Relaxed structures from a DFT study of C substituting for Si at the coincidence interface of B20 CoSi(001) with bcc Ta(110)

They can include metastable forms and reference structures, such as a clean host or a free molecule. Learned potentials proposed many of the starting structures, and made any amorphous part.

A periodic cell (CCo72Si71Ta60), relaxed in r2SCAN with the first 39 atoms held:
204
Lattice="8.7644 0 0 -4.3822 13.1466 0 -0.8282 -0.6811 22.8936" pbc="T T T"
Ta 6.814 1.23 19.333
Ta 3.39 11.872 19.344
Ta 4.036 1.223 19.433
Ta 3.067 3.836 19.439
Ta -1.591 9.248 19.395
Ta 0.177 3.867 19.543
Ta 2.211 6.533 19.49
Ta -0.606 6.578 19.518
Ta 4.35 9.303 19.473
Ta -2.513 11.923 19.539
Ta 1.364 9.167 19.638
Ta 0.454 11.748 19.551
Ta 1.081 1.313 19.651
Ta 6.048 3.891 19.733
Ta 5.11 6.6 19.804
Co 3.717 -0.098 21.542
Co -0.499 -0.012 21.451
Si -1.279 2.252 21.52
Si 2.817 10.682 21.502
Si -1.36 10.786 21.539
Si 2.891 2.192 21.569
Co 3.928 4.419 21.622
Co 3.657 8.494 21.63
Co -0.564 8.584 21.593
Co -0.596 4.449 21.699
Si 6.008 -0.083 21.807
Si -1.608 6.481 21.771
Si 2.978 6.429 21.852
Si -2.849 8.643 21.866
Si 1.578 -0.127 22.225
Co 5.139 2.089 22.169
Si 1.641 4.307 22.166
Co -3.723 10.828 22.197
Co 0.769 2.182 22.435
Si 5.997 4.259 22.443
Co 0.708 6.452 22.447
Si 1.542 8.58 22.363
Co 0.722 10.879 22.38
Co 5.092 6.525 22.614
Co 8.097 1.845 0.71
Co -0.691 10.572 0.747
Si -4.173 12.851 0.738
Co 3.75 1.862 0.77
Co 3.735 10.607 0.791
Si 0.224 12.836 0.827
Si 0.229 4.083 0.915
Si 4.643 4.051 0.864
Co 3.724 6.155 0.943
Si 0.195 8.45 0.906
Co -0.662 6.236 0.958
Si 4.598 8.464 0.98
Si 1.585 1.874 1.624
Si 5.984 1.859 1.558
Si -2.807 10.64 1.582
Si 1.57 10.65 1.637
Co -1.94 12.78 1.649
Si 1.579 6.239 1.718
Co 2.478 12.782 1.692
Co 2.482 3.999 1.764
Co 6.83 3.998 1.751
Si 5.964 6.249 1.785
Co -1.914 8.402 1.82
Co 2.439 8.393 1.765
Co 0.26 0.563 2.941
Co 4.647 0.566 2.955
Si -0.609 2.681 3.043
Co 0.257 9.339 3.015
Co 4.639 9.342 3.038
Si -0.624 11.473 3
Si 3.773 11.481 3.018
Si 3.784 2.686 3.059
Co 0.263 4.918 3.065
Co 4.643 4.905 3.061
Si -0.616 7.077 3.134
Si 3.755 7.066 3.118
Si 2.402 0.516 3.821
Si 6.787 0.518 3.828
Co 1.523 2.738 3.928
Co 5.911 2.736 3.932
Si 2.404 4.859 3.92
Si 6.781 4.856 3.924
Si -1.996 9.273 3.887
Si 2.386 9.267 3.876
Co -2.857 11.529 3.878
Co 1.517 11.525 3.886
Co 1.528 7.103 3.969
Co 5.894 7.103 3.984
Co -0.671 1.825 5.206
Co 3.706 1.826 5.202
Co -0.683 6.178 5.249
Si 0.196 8.431 5.247
Co -0.663 10.602 5.155
Co 3.706 10.601 5.159
Si -4.178 12.842 5.214
Si 0.209 12.854 5.209
Si 0.207 4.043 5.306
Si 4.58 4.042 5.318
Co 3.704 6.18 5.258
Si 4.568 8.433 5.258
Si -2.815 10.63 5.99
Si 1.572 10.636 6.021
Si 1.574 1.879 6.087
Si 5.954 1.872 6.075
Si 1.566 6.227 6.114
Si 5.933 6.229 6.14
Co -1.941 8.352 6.1
Co 2.443 8.38 6.103
Co -1.937 12.808 6.062
Co 2.442 12.783 6.076
Co 2.436 3.996 6.204
Co 6.818 4.006 6.174
Co 0.272 9.302 7.334
Co 4.628 9.323 7.339
Si -0.592 11.49 7.343
Co 0.248 0.557 7.369
Co 4.622 0.567 7.374
Si 3.727 11.431 7.412
Si -0.613 2.707 7.511
Co 0.238 4.927 7.462
Co 4.61 4.929 7.48
Si -0.655 7.025 7.528
Si 3.743 7.078 7.547
Si 3.721 2.674 7.565
Co -2.866 11.493 8.13
Si 6.763 0.478 8.228
Si -1.989 9.233 8.154
Si 2.411 9.229 8.225
Co 1.51 11.51 8.242
Si 2.411 0.483 8.258
Co 5.874 2.688 8.335
Si -2.006 4.868 8.338
Co 1.514 7.082 8.28
Co 1.503 2.712 8.409
Si 2.327 4.881 8.4
Co 5.857 7.161 8.394
Co -0.646 10.56 9.383
Co -0.661 1.756 9.606
Si 0.206 8.371 9.597
Co 3.692 10.504 9.611
Si -4.188 12.728 9.563
Co 3.709 1.675 9.776
Si 4.541 3.993 9.783
Co -0.746 6.13 9.759
Co 3.58 6.205 9.765
Si 0.198 12.689 10.015
Si 0.221 4.063 10.147
Si -2.78 10.518 10.108
Si 4.624 8.492 10.292
Si 1.412 10.475 10.273
Co -2.063 12.553 10.341
Si 6.018 1.674 10.415
Co 2.349 8.352 10.381
Co -1.839 8.507 10.448
Co 2.498 12.612 10.381
Si 1.46 1.622 10.481
Co 2.486 3.857 10.547
Co 6.668 3.927 10.473
Si 5.863 6.235 10.463
C 2.363 6.589 11.237
Ta -0.584 10.54 12.202
Ta 0.057 -0.044 12.293
Ta 4.175 5.296 12.324
Ta 0.415 7.873 12.262
Ta -0.83 2.558 12.39
Ta 3.016 0.116 12.488
Ta 5.86 0.066 12.531
Ta 4.956 2.73 12.487
Ta -1.565 5.211 12.518
Ta 1.255 5.297 12.494
Ta -3.454 10.434 12.504
Ta 2.494 10.535 12.485
Ta -2.566 7.784 12.63
Ta 2.096 2.71 12.681
Ta 3.361 7.88 12.681
Ta 1.048 1.299 14.805
Ta 4.012 1.321 14.828
Ta 6.913 1.341 14.814
Ta 0.191 3.953 14.835
Ta -0.637 6.592 14.829
Ta -1.498 9.224 14.792
Ta 1.388 9.167 14.77
Ta -2.429 11.833 14.777
Ta 0.471 11.78 14.76
Ta 3.414 11.853 14.775
Ta 6.06 3.95 14.857
Ta 3.165 3.992 14.892
Ta 5.194 6.546 14.91
Ta 2.247 6.578 14.93
Ta 4.33 9.211 14.893
Ta 0.071 0.018 17.112
Ta 2.963 -0.036 17.119
Ta 5.85 -0.025 17.077
Ta -0.845 2.617 17.137
Ta -3.426 10.525 17.141
Ta -0.513 10.52 17.099
Ta 2.374 10.483 17.137
Ta 2.07 2.593 17.168
Ta 5.021 2.65 17.204
Ta -1.696 5.231 17.235
Ta 1.206 5.258 17.18
Ta -2.578 7.854 17.204
Ta 0.352 7.907 17.192
Ta 3.277 7.886 17.22
Ta 4.173 5.287 17.267

A periodic cell (CCo72Si71Ta60), relaxed in r2SCAN with the first 39 atoms held:
204
Lattice="8.7644 0 0 -4.3822 13.1466 0 -0.8282 -0.6811 22.8936" pbc="T T T"
Ta 6.814 1.23 19.333
Ta 3.39 11.872 19.344
Ta 4.036 1.223 19.433
Ta 3.067 3.836 19.439
Ta -1.591 9.248 19.395
Ta 0.177 3.867 19.543
Ta 2.211 6.533 19.49
Ta -0.606 6.578 19.518
Ta 4.35 9.303 19.473
Ta -2.513 11.923 19.539
Ta 1.364 9.167 19.638
Ta 0.454 11.748 19.551
Ta 1.081 1.313 19.651
Ta 6.048 3.891 19.733
Ta 5.11 6.6 19.804
Co 3.717 -0.098 21.542
Co -0.499 -0.012 21.451
Si -1.279 2.252 21.52
Si 2.817 10.682 21.502
Si -1.36 10.786 21.539
Si 2.891 2.192 21.569
Co 3.928 4.419 21.622
Co 3.657 8.494 21.63
Co -0.564 8.584 21.593
Co -0.596 4.449 21.699
Si 6.008 -0.083 21.807
Si -1.608 6.481 21.771
Si 2.978 6.429 21.852
Si -2.849 8.643 21.866
Si 1.578 -0.127 22.225
Co 5.139 2.089 22.169
Si 1.641 4.307 22.166
Co -3.723 10.828 22.197
Co 0.769 2.182 22.435
Si 5.997 4.259 22.443
Co 0.708 6.452 22.447
Si 1.542 8.58 22.363
Co 0.722 10.879 22.38
Co 5.092 6.525 22.614
Co 8.106 1.848 0.71
Co -0.681 10.576 0.748
Si -4.163 12.854 0.741
Co 3.761 1.864 0.769
Co 3.744 10.61 0.791
Si 0.235 12.841 0.829
Si 0.239 4.087 0.913
Si 4.655 4.053 0.862
Co 3.736 6.158 0.942
Si 0.207 8.455 0.906
Co -0.651 6.238 0.956
Si 4.609 8.47 0.98
Si 1.598 1.879 1.624
Si 5.996 1.863 1.558
Si -2.795 10.648 1.581
Si 1.583 10.659 1.638
Si 1.593 6.246 1.715
Co -1.927 12.785 1.651
Co 2.491 12.787 1.696
Co 2.497 4.002 1.761
Co 6.843 4.001 1.75
Si 5.979 6.255 1.783
Co -1.9 8.41 1.819
Co 2.452 8.401 1.765
Co 0.28 0.569 2.943
Co 4.668 0.572 2.958
Si -0.589 2.686 3.041
Co 0.276 9.349 3.014
Co 4.659 9.354 3.036
Si -0.605 11.484 3.003
Si 3.79 11.49 3.023
Si 3.805 2.69 3.058
Co 0.286 4.923 3.059
Co 4.667 4.91 3.058
Si -0.592 7.087 3.126
Si 3.778 7.076 3.111
Si 2.423 0.523 3.825
Si 6.809 0.526 3.833
Co 1.548 2.743 3.923
Co 5.934 2.74 3.932
Si 2.43 4.868 3.912
Si 6.808 4.863 3.919
Si -1.973 9.287 3.885
Si 2.409 9.284 3.875
Co -2.838 11.538 3.881
Co 1.537 11.538 3.891
Co 1.552 7.116 3.959
Co 5.919 7.116 3.975
Co -0.649 1.837 5.203
Co 3.736 1.827 5.206
Co -0.645 6.192 5.235
Co 3.741 6.191 5.243
Si 0.223 8.445 5.24
Si 4.6 8.456 5.249
Co -0.639 10.616 5.156
Co 3.727 10.618 5.169
Si -4.155 12.852 5.224
Si 0.241 12.868 5.228
Si 4.614 4.044 5.307
Si 0.237 4.053 5.294
Si -2.791 10.65 5.998
Si 1.603 10.659 6.033
Si 1.604 1.893 6.087
Si 5.987 1.88 6.093
Si 1.606 6.241 6.1
Si 5.979 6.237 6.117
Co -1.915 8.364 6.096
Co 2.476 8.392 6.096
Co -1.915 12.827 6.074
Co 2.473 12.798 6.089
Co 2.475 3.996 6.183
Co 6.857 4.015 6.168
Co 0.299 9.303 7.328
Co 4.658 9.343 7.341
Si -0.571 11.507 7.334
Co 0.301 0.586 7.355
Co 4.654 0.586 7.411
Co 0.286 4.945 7.431
Co 4.679 4.934 7.448
Si -0.567 2.724 7.514
Si -0.606 7.04 7.519
Si 3.817 7.103 7.486
Si 3.791 11.511 7.496
Si 3.748 2.669 7.573
Si -1.959 9.25 8.148
Co -2.829 11.5 8.125
Si 2.438 9.292 8.182
Co 1.533 11.549 8.231
Si 2.396 0.478 8.302
Si 6.859 0.488 8.265
Co 5.911 2.72 8.331
Si -1.924 4.889 8.338
Si 2.408 4.88 8.331
Co 1.56 7.104 8.302
Co 1.537 2.75 8.434
Co 5.941 7.153 8.378
Co -0.629 10.579 9.361
Co -0.653 1.849 9.599
Co 3.772 6.22 9.61
Si 0.225 8.421 9.63
Co 3.805 10.47 9.614
Co 3.709 1.748 9.833
Si 4.6 4.004 9.77
Co -0.602 6.145 9.851
Si 0.237 12.762 9.892
Si 4.668 8.394 10.126
Si -2.738 10.561 10.09
Si 0.272 3.969 10.245
Si 1.396 10.533 10.245
Co 2.376 8.489 10.336
Co -1.939 12.552 10.333
Si 1.403 1.465 10.425
Si 6.059 1.702 10.418
Co 2.564 12.611 10.402
Co 6.719 3.945 10.452
Si 5.927 6.202 10.466
Si 1.723 6.322 10.486
Co -1.826 8.53 10.465
Co 2.54 4.036 10.551
C 3.899 11.561 11.169
Ta -0.616 10.527 12.187
Ta 0.329 7.855 12.349
Ta 0.127 -0.007 12.381
Ta -0.858 2.571 12.415
Ta 4.138 5.264 12.353
Ta -3.489 10.386 12.448
Ta 3.028 0.125 12.481
Ta 5.847 0.081 12.514
Ta 4.939 2.747 12.479
Ta 3.256 7.812 12.506
Ta 2.438 10.492 12.491
Ta 2.078 2.712 12.607
Ta -1.641 5.178 12.574
Ta -2.621 7.75 12.621
Ta 1.133 5.219 12.654
Ta 1.065 1.303 14.816
Ta 4.005 1.315 14.819
Ta 6.902 1.325 14.813
Ta -1.544 9.224 14.775
Ta 1.346 9.166 14.772
Ta 4.27 9.184 14.841
Ta -2.45 11.825 14.764
Ta 0.448 11.783 14.751
Ta 3.399 11.835 14.806
Ta 0.15 3.927 14.9
Ta 6.015 3.941 14.899
Ta 3.13 3.974 14.886
Ta 5.124 6.541 14.896
Ta -0.692 6.587 14.871
Ta 2.209 6.574 14.909
Ta 0.068 0.003 17.119
Ta 2.952 -0.04 17.117
Ta 5.842 -0.032 17.08
Ta -0.86 2.606 17.147
Ta -3.446 10.512 17.129
Ta -0.538 10.524 17.095
Ta 2.356 10.479 17.138
Ta 2.063 2.587 17.174
Ta 5.005 2.644 17.205
Ta 1.192 5.26 17.195
Ta -2.607 7.848 17.194
Ta 0.328 7.908 17.194
Ta 3.249 7.886 17.199
Ta -1.721 5.228 17.269
Ta 4.152 5.288 17.263

A periodic cell (CCo72Si71Ta60), relaxed in r2SCAN with the first 39 atoms held:
204
Lattice="8.7644 0 0 -4.3822 13.1466 0 -0.8282 -0.6811 22.8936" pbc="T T T"
Ta 6.814 1.23 19.333
Ta 3.39 11.872 19.344
Ta 4.036 1.223 19.433
Ta 3.067 3.836 19.439
Ta -1.591 9.248 19.395
Ta 0.177 3.867 19.543
Ta 2.211 6.533 19.49
Ta -0.606 6.578 19.518
Ta 4.35 9.303 19.473
Ta -2.513 11.923 19.539
Ta 1.364 9.167 19.638
Ta 0.454 11.748 19.551
Ta 1.081 1.313 19.651
Ta 6.048 3.891 19.733
Ta 5.11 6.6 19.804
Co 3.717 -0.098 21.542
Co -0.499 -0.012 21.451
Si -1.279 2.252 21.52
Si 2.817 10.682 21.502
Si -1.36 10.786 21.539
Si 2.891 2.192 21.569
Co 3.928 4.419 21.622
Co 3.657 8.494 21.63
Co -0.564 8.584 21.593
Co -0.596 4.449 21.699
Si 6.008 -0.083 21.807
Si -1.608 6.481 21.771
Si 2.978 6.429 21.852
Si -2.849 8.643 21.866
Si 1.578 -0.127 22.225
Co 5.139 2.089 22.169
Si 1.641 4.307 22.166
Co -3.723 10.828 22.197
Co 0.769 2.182 22.435
Si 5.997 4.259 22.443
Co 0.708 6.452 22.447
Si 1.542 8.58 22.363
Co 0.722 10.879 22.38
Co 5.092 6.525 22.614
Co 8.107 1.848 0.708
Co -0.68 10.575 0.746
Si -4.163 12.855 0.736
Co 3.762 1.865 0.767
Co 3.745 10.608 0.788
Si 0.235 12.841 0.825
Si 0.24 4.087 0.912
Si 4.655 4.054 0.861
Co 3.737 6.157 0.941
Si 0.207 8.454 0.904
Co -0.65 6.238 0.955
Si 4.609 8.469 0.977
Si 1.6 1.879 1.621
Si 5.997 1.864 1.553
Si -2.794 10.646 1.576
Si 1.583 10.656 1.634
Co -1.927 12.784 1.645
Co 6.844 4.002 1.748
Si 1.594 6.245 1.713
Co 2.491 12.788 1.689
Co 2.498 4.004 1.758
Si 5.98 6.254 1.782
Co -1.9 8.408 1.815
Co 2.452 8.398 1.761
Co 0.28 0.568 2.935
Co 4.667 0.572 2.951
Si -0.588 2.686 3.037
Co 0.276 9.345 3.011
Co 4.661 9.35 3.031
Si -0.606 11.48 2.994
Si 3.792 11.488 3.01
Si 3.807 2.693 3.052
Co 0.287 4.923 3.057
Co 4.668 4.91 3.056
Si -0.591 7.086 3.123
Si 3.779 7.073 3.11
Si 2.426 0.523 3.816
Si 6.81 0.529 3.823
Co 1.55 2.742 3.915
Co 5.936 2.743 3.924
Si 2.429 4.868 3.912
Si 6.81 4.862 3.916
Si -1.971 9.282 3.881
Si 2.407 9.277 3.867
Co -2.837 11.536 3.87
Co 1.538 11.533 3.877
Co 1.554 7.113 3.958
Co 5.921 7.113 3.974
Co -0.637 10.61 5.148
Co 3.729 10.608 5.147
Co -0.645 1.84 5.199
Co 3.74 1.836 5.194
Co -0.649 6.19 5.228
Co 3.743 6.189 5.244
Si 0.223 8.438 5.244
Si 4.602 8.448 5.245
Si -4.152 12.855 5.202
Si 0.238 12.866 5.203
Si 0.237 4.05 5.287
Si 4.621 4.051 5.311
Si -2.787 10.643 5.982
Si 1.594 10.645 6.01
Si 1.607 1.893 6.074
Si 5.99 1.891 6.08
Si 1.611 6.244 6.107
Si 5.982 6.235 6.122
Co -1.911 8.363 6.097
Co 2.473 8.392 6.096
Co -1.909 12.817 6.053
Co 2.471 12.798 6.061
Co 2.478 4.006 6.181
Co 6.859 4.013 6.177
Co 0.29 0.567 7.345
Co 0.299 9.308 7.335
Co 4.663 9.342 7.325
Si -0.571 11.498 7.33
Co 4.652 0.578 7.375
Co 0.276 4.951 7.402
Si 3.762 11.453 7.395
Co 4.691 4.941 7.465
Si -0.615 7.028 7.528
Si 3.813 7.103 7.478
Si 3.778 2.692 7.551
Si -0.556 2.753 7.553
Co -2.836 11.507 8.123
Si 2.45 0.51 8.248
Si 6.789 0.492 8.207
Si -1.961 9.239 8.159
Si 2.447 9.28 8.195
Co 1.538 11.531 8.21
Co 1.542 7.115 8.326
Co 1.581 2.701 8.359
Co 5.918 2.72 8.35
Si -1.878 4.921 8.375
Si 2.351 4.864 8.366
Co 5.933 7.15 8.375
Co -0.64 10.591 9.375
Co -0.641 1.683 9.549
Co 3.776 6.23 9.593
Co 3.743 10.539 9.598
Si -4.148 12.737 9.558
Si 0.229 8.418 9.669
Co 3.734 1.736 9.805
Si 4.593 4.015 9.785
Si 0.225 12.761 9.883
Si -2.755 10.543 10.118
Si 4.645 8.46 10.206
Co -0.554 6.047 10.253
Si 1.413 10.573 10.256
Co -2.017 12.587 10.321
Si 1.457 1.69 10.439
Si 6.086 1.722 10.436
Co -1.825 8.514 10.444
Co 2.371 8.519 10.361
Co 2.51 12.623 10.38
Co 6.771 3.948 10.451
Co 2.528 4.016 10.541
Si 5.896 6.232 10.481
Si 1.778 6.348 10.527
C -0.377 4.417 11.244
Ta -0.618 10.532 12.196
Ta 0.043 -0.033 12.274
Ta -0.789 2.62 12.406
Ta 4.076 5.281 12.357
Ta 0.312 7.875 12.384
Ta 3.005 0.118 12.477
Ta 5.839 0.078 12.503
Ta 4.954 2.766 12.486
Ta 3.24 7.837 12.545
Ta -3.508 10.437 12.486
Ta 2.451 10.511 12.491
Ta 1.055 5.206 12.633
Ta -2.661 7.842 12.629
Ta 2.115 2.715 12.663
Ta -1.807 5.285 12.686
Ta 0.448 11.786 14.741
Ta 1.041 1.284 14.789
Ta 4 1.318 14.816
Ta 6.905 1.329 14.804
Ta -1.54 9.237 14.799
Ta 1.354 9.175 14.786
Ta -2.452 11.83 14.766
Ta 3.397 11.849 14.758
Ta 0.147 3.915 14.929
Ta 5.997 3.938 14.93
Ta 3.124 3.98 14.916
Ta -0.692 6.601 14.913
Ta 2.193 6.574 14.922
Ta 5.111 6.557 14.908
Ta 4.265 9.209 14.857
Ta 0.06 0.004 17.103
Ta 2.949 -0.043 17.114
Ta 5.839 -0.032 17.073
Ta -3.445 10.521 17.133
Ta -0.531 10.527 17.101
Ta 2.362 10.49 17.136
Ta -0.861 2.6 17.154
Ta 2.055 2.576 17.179
Ta 5.002 2.639 17.213
Ta 1.188 5.256 17.206
Ta -2.609 7.854 17.204
Ta 0.334 7.912 17.201
Ta 3.251 7.89 17.212
Ta -1.725 5.228 17.283
Ta 4.148 5.29 17.276

A periodic cell (CCo72Si71Ta60), relaxed in r2SCAN with the first 39 atoms held:
204
Lattice="8.7644 0 0 -4.3822 13.1466 0 -0.8282 -0.6811 22.8936" pbc="T T T"
Ta 6.814 1.23 19.333
Ta 3.39 11.872 19.344
Ta 4.036 1.223 19.433
Ta 3.067 3.836 19.439
Ta -1.591 9.248 19.395
Ta 0.177 3.867 19.543
Ta 2.211 6.533 19.49
Ta -0.606 6.578 19.518
Ta 4.35 9.303 19.473
Ta -2.513 11.923 19.539
Ta 1.364 9.167 19.638
Ta 0.454 11.748 19.551
Ta 1.081 1.313 19.651
Ta 6.048 3.891 19.733
Ta 5.11 6.6 19.804
Co 3.717 -0.098 21.542
Co -0.499 -0.012 21.451
Si -1.279 2.252 21.52
Si 2.817 10.682 21.502
Si -1.36 10.786 21.539
Si 2.891 2.192 21.569
Co 3.928 4.419 21.622
Co 3.657 8.494 21.63
Co -0.564 8.584 21.593
Co -0.596 4.449 21.699
Si 6.008 -0.083 21.807
Si -1.608 6.481 21.771
Si 2.978 6.429 21.852
Si -2.849 8.643 21.866
Si 1.578 -0.127 22.225
Co 5.139 2.089 22.169
Si 1.641 4.307 22.166
Co -3.723 10.828 22.197
Co 0.769 2.182 22.435
Si 5.997 4.259 22.443
Co 0.708 6.452 22.447
Si 1.542 8.58 22.363
Co 0.722 10.879 22.38
Co 5.092 6.525 22.614
Co 8.11 1.854 0.711
Si -4.16 12.858 0.738
Co 3.766 1.87 0.769
Co -0.676 10.576 0.75
Co 3.749 10.608 0.792
Si 0.239 12.844 0.826
Si 0.245 4.094 0.916
Si 4.66 4.061 0.866
Co 3.744 6.166 0.95
Si 0.21 8.456 0.91
Co -0.647 6.242 0.961
Si 4.614 8.472 0.984
Si 1.603 1.887 1.623
Si 6.002 1.873 1.555
Si -2.791 10.648 1.58
Si 1.586 10.657 1.638
Co -1.923 12.79 1.647
Si 1.601 6.252 1.721
Co 2.495 12.79 1.691
Co 2.502 4.012 1.765
Co 6.848 4.014 1.758
Si 5.986 6.266 1.794
Co -1.897 8.412 1.829
Co 2.458 8.402 1.772
Co 0.282 0.576 2.936
Co 4.673 0.58 2.951
Si -0.582 2.697 3.04
Co 0.284 9.346 3.026
Co 4.674 9.353 3.049
Si -0.6 11.485 2.995
Si 3.794 11.491 3.014
Si 3.815 2.703 3.055
Co 0.293 4.935 3.067
Co 4.68 4.925 3.068
Si -0.582 7.095 3.138
Si 3.796 7.089 3.129
Si 2.431 0.539 3.81
Si 6.815 0.536 3.821
Co 1.555 2.758 3.92
Co 5.943 2.755 3.928
Si 2.444 4.882 3.921
Si 6.821 4.881 3.93
Si -1.962 9.292 3.901
Si 2.421 9.278 3.882
Co -2.834 11.546 3.872
Co 1.542 11.535 3.883
Co 1.561 7.122 3.977
Co 5.947 7.151 4.016
Co 3.747 1.847 5.199
Co -0.641 1.851 5.201
Co -0.64 10.605 5.155
Co 3.751 10.608 5.161
Si -4.146 12.87 5.203
Si 0.246 12.876 5.2
Si 0.246 4.065 5.298
Si 4.63 4.062 5.316
Co -0.64 6.213 5.265
Co 3.768 6.208 5.262
Si 0.22 8.442 5.269
Si 4.647 8.474 5.302
Si 1.612 10.647 6.007
Si -2.784 10.692 5.987
Co -1.9 12.859 6.035
Si 1.608 1.905 6.081
Si 5.989 1.89 6.077
Si 1.626 6.245 6.115
Co 2.525 8.39 6.117
Co 2.475 12.801 6.057
Co 2.486 4.006 6.188
Co 6.866 4.026 6.178
Si 6.003 6.267 6.153
Co -1.893 8.437 6.316
Co 0.378 9.306 7.316
Si -0.576 11.496 7.299
Co 0.27 0.592 7.35
Co 4.64 0.573 7.38
Co 0.303 4.934 7.446
Co 4.833 9.357 7.447
Si 3.764 11.45 7.389
Si -0.568 2.727 7.523
Co 4.705 4.941 7.472
Si -0.56 7.031 7.546
Si 3.847 7.108 7.51
Si 3.765 2.682 7.564
Co -2.855 11.601 8.078
Si 6.789 0.493 8.209
C -2.135 9.076 8.197
Si 2.471 9.256 8.204
Co 1.523 11.52 8.21
Si 2.441 0.508 8.256
Co 5.92 2.7 8.335
Si 2.427 4.87 8.35
Co 1.594 7.096 8.316
Co 1.546 2.733 8.439
Si -1.914 4.875 8.355
Co -2.79 7.239 8.382
Co -0.8 10.385 9.188
Co -0.642 1.738 9.609
Co 3.783 6.231 9.626
Si 0.209 8.377 9.643
Co 3.684 10.522 9.594
Si -4.191 12.716 9.555
Co 3.694 1.7 9.827
Si 4.607 3.999 9.783
Co -0.61 6.123 9.832
Si -2.848 10.398 9.912
Si 0.159 12.688 9.868
Si 1.322 10.524 10.212
Si 0.272 3.952 10.252
Co -2.065 12.443 10.327
Si 6.031 1.681 10.42
Si 4.577 8.435 10.391
Co -1.868 8.462 10.436
Co 2.326 8.49 10.36
Co 2.467 12.605 10.351
Si 1.468 1.554 10.477
Co 6.728 3.922 10.476
Si 5.926 6.218 10.47
Si 1.725 6.309 10.507
Co 2.545 4.025 10.561
Ta -0.634 10.498 12.17
Ta 0.02 -0.066 12.268
Ta 0.31 7.836 12.347
Ta -0.846 2.544 12.44
Ta 4.141 5.252 12.366
Ta -3.489 10.431 12.393
Ta 2.444 10.465 12.433
Ta 5.818 0.039 12.491
Ta 2.98 0.08 12.463
Ta 4.937 2.728 12.487
Ta 2.076 2.687 12.643
Ta -1.655 5.183 12.585
Ta -2.649 7.785 12.628
Ta 3.218 7.781 12.573
Ta 1.119 5.199 12.671
Ta -2.47 11.802 14.739
Ta 0.437 11.758 14.722
Ta 3.381 11.816 14.73
Ta 1.029 1.263 14.786
Ta 3.988 1.283 14.811
Ta 6.882 1.301 14.805
Ta -1.545 9.219 14.783
Ta 1.349 9.158 14.766
Ta 4.266 9.193 14.836
Ta 0.141 3.909 14.91
Ta 6.009 3.929 14.897
Ta 3.129 3.954 14.901
Ta 5.116 6.534 14.907
Ta -0.704 6.578 14.876
Ta 2.194 6.559 14.928
Ta 2.942 -0.052 17.111
Ta 0.053 -0.011 17.096
Ta 5.832 -0.042 17.069
Ta -0.867 2.59 17.146
Ta -3.451 10.508 17.118
Ta -0.536 10.517 17.089
Ta 2.361 10.48 17.12
Ta 2.051 2.57 17.174
Ta 4.996 2.632 17.201
Ta 1.187 5.25 17.2
Ta -2.61 7.847 17.199
Ta 0.327 7.907 17.196
Ta 3.248 7.886 17.205
Ta -1.727 5.22 17.268
Ta 4.149 5.281 17.267
